DFT results

MnCuF4 (C2/m) | r2SCAN+U | density ρ 4.38 g/cm³ | energy relative to the most stable decomposition products -8 meV per atom
VCrSr2N5 (Cc) | DFT (r2SCAN) | density ρ 4.35 g/cm³ | energy relative to the most stable decomposition products 62 meV per atom | cohesion energy 5.00 eV per atom
GdSbO4 (I4_1/a) | r2SCAN+rVV10 | density ρ 7.38 g/cm³ | energy relative to the most stable decomposition products 53 meV per atom | cohesion energy 5.67 eV per atom
AlPtDy (P-62m) | DFT (PBE) | density ρ 10.71 g/cm³ | energy relative to the most stable decomposition products 24 meV per atom | DOS at EF 0.80 per eV per atom
CsH2AsO4 (P2_1) | DFT (r2SCAN) | density ρ 3.62 g/cm³ | energy relative to the most stable decomposition products 6 meV per atom | cohesion energy 3.91 eV per atom [experiment: CsH2AsO4 (I-42d): density 3.53 g/cm³ (single crystal)]
IrSrGeSb2 (I4mm) | DFT (r2SCAN) | density ρ 8.25 g/cm³ | cohesion energy 4.12 eV per atom | DOS at EF 0.34 per eV per atom
AlScSi (Pnma) | DFT (r2SCAN) | density ρ 3.26 g/cm³ | energy relative to the most stable decomposition products 32 meV per atom | cohesion energy 4.68 eV per atom | DOS at EF 0.30 per eV per atom
NaSnN (P63mc) | DFT (PBE) | density ρ 4.73 g/cm³ | energy relative to the most stable decomposition products 95 meV per atom | cohesion energy 3.23 eV per atom
BeMoB (I4_1md) | DFT (r2SCAN) | density ρ 6.90 g/cm³ | energy relative to the most stable decomposition products 38 meV per atom | cohesion energy 5.58 eV per atom | DOS at EF 0.37 per eV per atom
BaB2O3F2 (R32) | DFT (PBE) | density ρ 4.15 g/cm³ | energy relative to the most stable decomposition products 116 meV per atom | cohesion energy 6.10 eV per atom
Co2RhSn (F-43m) | DFT (r2SCAN) | density ρ 10.08 g/cm³ | energy relative to the most stable decomposition products 204 meV per atom | cohesion energy 4.58 eV per atom | DOS at EF 0.75 per eV per atom
B3O4Cl (P2_1), NM calculation | r2SCAN+rVV10 | density ρ 2.04 g/cm³ | cohesion energy 6.25 eV per atom
EuBrCl (Pnma) | DFT (PBE) | density ρ 5.39 g/cm³ | energy relative to the most stable decomposition products 2 meV per atom | cohesion energy 3.82 eV per atom
MoFe2I6 (P-1) | r2SCAN+U+rVV10 | density ρ 5.28 g/cm³
CrBa2O4 (Pnma) | r2SCAN+U | density ρ 5.47 g/cm³ | energy relative to the most stable decomposition products -24 meV per atom
In5Zr2Mg (I4/mmm) | DFT (r2SCAN) | density ρ 7.41 g/cm³ | energy relative to the most stable decomposition products 7 meV per atom | cohesion energy 3.46 eV per atom | DOS at EF 0.34 per eV per atom
UBeSi (P63/mmc) | DFT (r2SCAN) | density ρ 8.67 g/cm³ | cohesion energy 5.01 eV per atom | DOS at EF 0.44 per eV per atom
Cs2HgFeC6N6 (Fm-3m), NM calculation | r2SCAN+rVV10 | density ρ 3.61 g/cm³ | cohesion energy 5.18 eV per atom
AgTeBr (P4_1) | r2SCAN+rVV10 | density ρ 5.68 g/cm³ | cohesion energy 2.64 eV per atom
Mn3Li5F12 (P-1) | DFT (r2SCAN) | density ρ 3.43 g/cm³ | energy relative to the most stable decomposition products 21 meV per atom | cohesion energy 4.42 eV per atom
ThNTe (P4/nmm) | r2SCAN+rVV10 | density ρ 8.79 g/cm³ | cohesion energy 6.14 eV per atom | DOS at EF 0.151 per eV per atom
AgCs5As2 (R-3m) | r2SCAN+rVV10 | density ρ 4.89 g/cm³ | energy relative to the most stable decomposition products -12 meV per atom | cohesion energy 2.14 eV per atom
Bi2Pd2Sr (I4/mmm) | DFT (r2SCAN) | density ρ 9.10 g/cm³ | cohesion energy 3.50 eV per atom | DOS at EF 0.362 per eV per atom
Co2Ga2Ge (P-3m1) | DFT (r2SCAN) | density ρ 8.25 g/cm³ | energy relative to the most stable decomposition products 16 meV per atom | cohesion energy 3.95 eV per atom | DOS at EF 0.61 per eV per atom
NbAgO3 (R3) | DFT (r2SCAN) | density ρ 6.73 g/cm³ | energy relative to the most stable decomposition products 15 meV per atom | cohesion energy 5.64 eV per atom [experiment: NbAgO3 (phase not stated): density 6.8 g/cm³ (theoretical (X-ray) density)]
PdMgTe (F-43m) | DFT (r2SCAN) | density ρ 6.67 g/cm³ | cohesion energy 3.44 eV per atom | DOS at EF 0.03 per eV per atom
Al9Co2Ba (P6/mmm) | DFT (r2SCAN) | density ρ 3.89 g/cm³ | energy relative to the most stable decomposition products -61 meV per atom | cohesion energy 4.07 eV per atom | DOS at EF 0.13 per eV per atom
Y3C4S (Immm) | DFT (r2SCAN) | density ρ 4.53 g/cm³ | energy relative to the most stable decomposition products 60 meV per atom | cohesion energy 6.59 eV per atom | DOS at EF 0.31 per eV per atom
Ni3Ge (Fm-3m) | DFT (r2SCAN) | density ρ 9.32 g/cm³ | energy relative to the most stable decomposition products 77 meV per atom | cohesion energy 4.63 eV per atom | DOS at EF 0.66 per eV per atom
Th3Pt3Sb4 (I-43d) | DFT (PBE) | density ρ 11.91 g/cm³ | energy relative to the most stable decomposition products -206 meV per atom | cohesion energy 5.76 eV per atom
LuTlS2 (R-3m) | r2SCAN+rVV10 | density ρ 7.49 g/cm³ | cohesion energy 4.96 eV per atom
Pd3MnY2Si4 (P-4m2) | DFT (r2SCAN) | density ρ 6.50 g/cm³ | energy relative to the most stable decomposition products -6 meV per atom | cohesion energy 5.14 eV per atom | DOS at EF 0.40 per eV per atom